Calculated properties

Calculations on Cu2MgGeSe3Te (space group Cm) with HSEsol+SOC yield an electron effective mass m* of 0.13 m_e.